When TiO₂ (anatase, 16 f.u.) with Ti partially replaced by 1 In and 1 P (lowest-energy arrangement found, stress-free, space group Pm, axes of the ideal anatase cell with a ≤ b, single domain at 0 K, clamped strain) is calculated with r2SCAN+rVV10 with PBEsol's Born charges and ε∞ (remark: this method missed its lab check; the cell is polar, so this may be a frozen ferroelectric's response), the Tr(ε_static)/3 is 56.7, the static dielectric constant along a is 86.5, the static relative permittivity along the b axis is 60.3 and the total (ionic + electronic) dielectric constant in the c direction is 23.2.

We ran DFT-PBEsol on Mg-doped rock-salt CaO (4 Mg replacing Ca in 16 formula units) (a single quasirandom cell relaxed at zero stress, Cm, a ≤ b ≤ c in the pseudocubic frame, one domain at 0 K, clamped strain) (remark: the same calculation in r2SCAN+rVV10 missed its lab check) and found that its Tr(ε_static)/3 is 21.0, its static dielectric constant along a is 18.0, its static relative permittivity along the b axis is 18.0 and its total (ionic + electronic) dielectric constant in the c direction is 27.0.

When a perovskite (SrZrO₃)_8 cell with Zn occupying 1 and Ta occupying 2 of the Zr positions (lowest-energy ordering found, zero-stress cell, space group P1̄, pseudocubic lattice parameters a ≤ b ≤ c, single domain at 0 K under fixed strain) is calculated with r2SCAN+rVV10 with PBEsol's Born charges and ε∞ (remark: this method missed its lab check), the Tr(ε_static)/3 is 38.8, the static dielectric constant along a is 36.7, the static relative permittivity along the b axis is 39.8 and the total (ionic + electronic) dielectric constant in the c direction is 39.8.

We ran DFT-r2SCAN on monoclinic P21/c ZrO₂ co-doped with Ge (6.25%) and Sn (6.25%) on the cation sublattice (stress-free, Zr₂₈Ge₂Sn₂O₆₄ SQS supercell, one configuration) and found that its ε_r^S (static, mean) is 19.9, its lowest principal static dielectric constant at constant strain is 16.5, its intermediate principal static dielectric constant (strain-clamped) is 20.1 and its largest principal low-frequency dielectric constant, clamped (fixed strain) is 23.2.

We ran r2SCAN+rVV10 on t-HfO₂ (space group P42/nmc) co-doped with 12.5% Y and 6.25% Ge on cation sites plus 3.12% compensating V_O per O site (stress-free, Hf₂₆Y₄Ge₂O₆₂ SQS supercell, one configuration) (remark: this method missed its lab check; the tetragonal cell is distorted, and is tetragonal only on average) and found that its ε_r^S (static, mean) is 30.4, its lowest principal static dielectric constant at constant strain is 26.2, its intermediate principal static dielectric constant (strain-clamped) is 32.2 and its largest principal low-frequency dielectric constant, clamped (fixed strain) is 32.7.

When polar orthorhombic (Pca21) HfO2 with Y on 12.5% of the cation sites and compensating vacancies on 3.12% of the O sites ((001) film at +2% biaxial strain, one quasi-random Hf28Y4O62 cell) is calculated with r2SCAN+rVV10 (remark: not checked against measurements), the ε_r^S (static, mean) is 23.6, the clamped out-of-plane dielectric constant of the film (static) is 25.5, the average ion-clamped dielectric constant ε_∞ is 4.57, the long-axis (a) static dielectric constant, strain-clamped is 20.1, the low-frequency dielectric constant along [010], clamped cell is 25.1 and the κ along the polar axis c (static, fixed strain) is 25.5.

We ran r2SCAN+rVV10 with PBEsol's Born charges and ε∞ on anatase TiO2 with 1 Lu for Ti and 1 Ta for Ti in 16 formula units (lowest arrangement found, stress-free, space group Pm, the ideal anatase cell's axes a ≤ b, single domain at 0 K and fixed strain) (remark: this method missed its lab check; the cell is polar, so this may be a frozen ferroelectric's response) and found that its Tr(ε_static)/3 is 55.9, its static dielectric constant along a is 64.2, its static relative permittivity along the b axis is 78.4 and its total (ionic + electronic) dielectric constant in the c direction is 25.2.

When perovskite CaTiO3 with 1 La for Ca and 1 Li for Ca in 8 formula units (lowest arrangement found, stress-free, space group Pm, pseudocubic axes a ≤ b ≤ c, single domain at 0 K and fixed strain) is calculated with DFT-PBEsol (remark: the same calculation in r2SCAN+rVV10 missed its lab check; the perovskite cell's tilts and polarity may come from its cation order; the cell is polar, so this may be a frozen ferroelectric's response; r2SCAN+rVV10 overestimates undoped CaTiO3's permittivity), the Tr(ε_static)/3 is 126, the static dielectric constant along a is 160, the static relative permittivity along the b axis is 167 and the total (ionic + electronic) dielectric constant in the c direction is 51.3.

We ran DFT-HSE06 on monoclinic P21/c HfO₂ co-doped with Al (12.5%) and Mo (6.25%) on the cation sublattice (stress-free, Hf₂₆Al₄Mo₂O₆₄ SQS supercell, one configuration) and found that its ε_r^S (static, mean) is 19.7, its lowest principal static dielectric constant at constant strain is 15.0, its intermediate principal static dielectric constant (strain-clamped) is 19.9 and its largest principal low-frequency dielectric constant, clamped (fixed strain) is 24.2.

We ran r2SCAN+rVV10 with PBEsol's Born charges and ε∞ on a (001) superlattice of perovskite BaTiO3 and BaSnO3 (1 and 1 cation planes in turn, stress-free, space group Amm2, pseudocubic axes a ≤ b, single domain at 0 K and fixed strain) (remark: this method missed its lab check) and found that its Tr(ε_static)/3 is 23.7, its out-of-plane static relative permittivity is 25.8, its static dielectric constant along a is 22.7, its static relative permittivity along the b axis is 22.7 and its total (ionic + electronic) dielectric constant in the c direction is 25.8.

When tetragonal (P42/nmc) Hf₀.₅Zr₀.₅O₂ with Se on 1.56% of the anion sites (stress-free, Hf₁₆Zr₁₆O₆₃Se SQS supercell, one configuration) is calculated with r2SCAN+rVV10 (remark: this method missed its lab check; the tetragonal cell is distorted, and is tetragonal only on average), the ε_r^S (static, mean) is 63.7, the lowest principal static dielectric constant at constant strain is 18.9, the intermediate principal static dielectric constant (strain-clamped) is 60.6 and the largest principal low-frequency dielectric constant, clamped (fixed strain) is 111.4.

When HfO₂, tetragonal, S.G. P42/nmc, cation sites 6.25% Ca and 12.5% Ta (stress-free, Hf₂₆Ta₄Ca₂O₆₄ SQS supercell, one configuration) is calculated with DFT-r2SCAN (remark: the same calculation in r2SCAN+rVV10 missed its lab check; the tetragonal cell is distorted, and is tetragonal only on average), the ε_r^S (static, mean) is 43.0, the lowest principal static dielectric constant at constant strain is 17.8, the intermediate principal static dielectric constant (strain-clamped) is 39.5 and the largest principal low-frequency dielectric constant, clamped (fixed strain) is 71.6.

We ran DFT-PBEsol on HfO₂, tetragonal, S.G. P42/nmc, cation sites 6.25% Y and 6.25% V (stress-free, Hf₂₈Y₂V₂O₆₄ SQS supercell, one configuration) (remark: the same calculation in r2SCAN+rVV10 missed its lab check; the tetragonal cell is distorted, and is tetragonal only on average; linear only in small fields) and found that its ε_r^S (static, mean) is 41.4, its lowest principal static dielectric constant at constant strain is 22.6, its intermediate principal static dielectric constant (strain-clamped) is 44.5 and its largest principal low-frequency dielectric constant, clamped (fixed strain) is 57.2.

We ran DFT-PBEsol on HfO₂, tetragonal, S.G. P42/nmc, cation sites 3.12% Mg and 6.25% Ta (stress-free, Hf₂₉Ta₂MgO₆₄ SQS supercell, one configuration) (remark: the same calculation in r2SCAN+rVV10 missed its lab check; the tetragonal cell is distorted, and is tetragonal only on average; the cell is held, and may deform if free; functionals disagree widely) and found that its ε_r^S (static, mean) is 181.9, its lowest principal static dielectric constant at constant strain is 19.1, its intermediate principal static dielectric constant (strain-clamped) is 56.1 and its largest principal low-frequency dielectric constant, clamped (fixed strain) is 470.5.

When the perovskite compound KTaO₃ ((111)-oriented single-domain R3̄m film, misfit strain u_m = -2%, pseudocubic axes ordered a ≤ b ≤ c, 0 K, fixed-strain boundary conditions) is calculated with DFT-PBEsol (remark: the same calculation in r2SCAN+rVV10 missed its lab check; the soft mode is very sensitive to the pseudopotentials), the Tr(ε_static)/3 is 137, the static dielectric constant perpendicular to the film is 176, the static dielectric constant along a is 137, the static relative permittivity along the b axis is 137 and the total (ionic + electronic) dielectric constant in the c direction is 137.

When perovskite BaTiO3 with 2 K for Ba and 2 Ta for Ti in 8 formula units (one quasi-random cell, stress-free, space group Cm, pseudocubic axes a ≤ b ≤ c, single domain at 0 K and fixed strain) is calculated with DFT (LDA) (remark: the same calculation in r2SCAN+rVV10 missed its lab check; the cell is polar, so this may be a frozen ferroelectric's response), the Tr(ε_static)/3 is 64.4, the static dielectric constant along a is 74.6, the static relative permittivity along the b axis is 74.6 and the total (ionic + electronic) dielectric constant in the c direction is 43.9.